Calculated properties

interface between crystalline W₃Pt and amorphous ZrO₂, with 7 O/nm² at the interface
functional: r²SCAN with HSE06 band edges
remark: a learned potential made the glass; doubtful
hole barrier: 3.119 eV

Ru(0001) (P6₃/mmc) deposited on AcCl₃(112̄0) (P6₃/m)
functional: r²SCAN+rVV10 with HSE06 band edges
remark: this method failed a lab check: a barrier's change between two metals on one substrate
electron barrier: 2.10 eV
hole barrier: 4.18 eV

amorphous Y0.8Hf0.2O0.97N0.42 on GaN
functional: r²SCAN with hybrid band edges
remark: a learned potential made the glass; this method failed a lab check: barrier for electrons
electron barrier: 1.096 eV

AlGaAs₂(001) covered by TaCr₂
functional: r²SCAN with HSE06 band edges
remark: this method failed its lab check
electron barrier: 1.04 eV
hole barrier: 0.70 eV

PdTe(101̄1) (P6₃/mmc)/TaN(101̄1) (P6̄2m)
functional: r²SCAN+rVV10
work of separation: 1.98 J/m²
shortest distance across: 2.13 Å
contact potential: 0.90 eV

β-Ga₂O₃(010) covered by Ta₂B
functional: r²SCAN with HSE06 band edges
remark: this method failed its lab check
electron barrier: 0.40 eV
hole barrier: 3.78 eV

Si(111) covered by BaGe
functional: r²SCAN
interface energy: 0.47 J/m²

4H-SiC(0001̄) covered by Ti
functional: r²SCAN
interface energy: -0.97 J/m²

interface of CdS₁₋ₓTeₓ (x = 0.125) with CdS₁₋ₓTeₓ (x = 0.3125), (001) orientation, at the in-plane lattice constant of ZnTe
functional: HSE06 + spin-orbit coupling
electron barrier from the first layer into the second: 0.045 eV
hole barrier from the first layer into the second: -0.306 eV
calculated first layer's gap: 1.566 eV
calculated second layer's gap: 1.304 eV

YSi₂(101̄0) (P6/mmm)/Co₂FeSi(100) (Fm3̄m)
functional: r²SCAN+rVV10
work of separation: 5.54 J/m²
shortest distance across: 2.30 Å
contact potential: 0.21 eV

NiMnSb(111) (F4̄3m)/KDyS₂(0001) (R3̄m)
functional: r²SCAN+rVV10
shortest distance across: 3.68 Å
interface dipole: 2.04 eV

Pnma ScAlO3(110) on Cmc21 Si2N2O(010)
functional: r²SCAN+rVV10
work of separation: 2.81 J/m²
shortest distance across: 1.60 Å
interface dipole: -1.09 eV

Si(100) covered by GdSi, with Er segregated at the interface
functional: r²SCAN with HSE06 band edges
remark: this method failed its lab check; 4f levels left out
electron barrier: 0.33 eV
hole barrier: 0.79 eV

I-42d ZnGeAs2(100) on P-4m2 Ga2AsP(001) [zincblende (100)], fit 3
functional: r²SCAN+rVV10
shortest distance across: 2.38 Å

interface between crystalline Pt₃Ta and amorphous Al₂O₃, with 7 O/nm² at the interface
functional: r²SCAN
remark: a learned potential made the glass; this method failed its lab check
effective work function: 5.985 eV

Rh(111) on ThO2(111) (fluorite structure)
functional: r²SCAN+rVV10
spacing: 2.18 Å

C(0001) (P6₃/mmc)/Ba₄Ta₂O₉(0001) (P6₃/m)
functional: r²SCAN+rVV10
remark: this method failed a lab check: work of separation
work of separation: 0.23 J/m²

Ba₄Ta₂O₉(101̄0) (P6₃/m)/InOF(101) (Fddd)
functional: r²SCAN+rVV10
work of separation: 0.82 J/m²
shortest distance across: 2.06 Å
interface dipole: -1.51 eV

Ta(110) on TiO2-ended cubic perovskite-type BaTiO₃(001)
functional: r²SCAN+rVV10
remark: this method failed a lab check: a work of adhesion's change between two substrates
work of separation: 3.36 J/m²
work of adhesion (at most twice the metal's surface energy): 3.36 J/m²
contact angle: 80 degrees

interface between crystalline Ti₃NbN₄ and amorphous Al₂O₃, with 7 O/nm² at the interface
functional: r²SCAN with HSE06 band edges
remark: a learned potential made the glass; doubtful
hole barrier: 2.379 eV

P63/mmc K3As(0001) on Fm-3m SrS(100)
functional: r²SCAN+rVV10 with HSE06 band edges
valence offset (film less substrate): 2.07 eV
conduction offset (film less substrate): -0.62 eV

Cd₂SeTe(001) covered by WNi₄
functional: r²SCAN
interface energy: 1.30 J/m²

FeBO₃(101̄1) (R3̄c) covered by ZnWO₄(010) (P2/c)
functional: r²SCAN+rVV10 with HSE06 band edges
valence offset (film less substrate): -0.15 eV
conduction offset (film less substrate): 0.46 eV

Lu₂O₃(110) (Ia3̄)/ZrO₂(110) (Fm3̄m)
functional: r²SCAN+rVV10
work of separation: 3.41 J/m²
shortest distance across: 2.08 Å
interface dipole: -0.59 eV